Simulation summary

Q: What does HSE06 give for BiGa2Mg4SbN8 (Pm, #6) (remark: doubtful: it includes the strain energy of another functional's geometry)?
A: The energy of mixing from Mg2GaSbN4 and Mg2GaBiN4 in the Pmc21 structure is 1.589 meV/atom.